Computed values

Calculations on MoO7Sr3Zr in I4mm (with the lattice vectors of Sr3TiMoO7) with PBE yield a DOS within ~0.4 eV of E_F of 0.221 states/eV per atom.

Calculations on AlInO6Zn3 in R3m (under biaxial strain of -2% in the (0001) plane) with PBEsol yield an electron effective mass of 0.24 m₀.